First-principles data

compound  space group  system  theory  result
TaPO5  P4/nmm  neutral Ta vacancy, 28-atom cell  GGA-PBEsol  computed max. energy gap near EF 3.165 eV; computed energy gap between occupied and unoccupied states 0.000 eV
thortveitite (Sc2Si2O7)  C2/m  -  DD-r²SCANH  computed max. energy gap near EF 7.844 eV; computed energy gap between occupied and unoccupied states 7.844 eV
AgZrPO5  C2/c  Ge substituting for P, 1 in 4  HSE06  computed max. energy gap near EF 2.951 eV; computed energy gap between occupied and unoccupied states 1.443 eV; total magnetic moment per cell 1 Bohr magnetons; max. atomic spin moment ms 0.429 Bohr magnetons
Rb2ThSnS4  No. 10  Na_Rb (site 2 of 2), 1/8 substitution  r²SCAN  computed max. energy gap near EF 1.688 eV; computed energy gap between occupied and unoccupied states 1.688 eV